Computed values

Compound	Symmetry	Functional	Result
silver bismuth fluoride AgBiF₄	P4/mmm	r2SCAN0	calculated smallest direct gap 5.05 eV; density 7.23 g/cm³; signed distance to the hull of all other phases (positive above) 16 meV atom⁻¹
PdSb2(PO4)2(P2O7)2	R-3	r2SCAN+rVV10	bulk modulus B0 62 GPa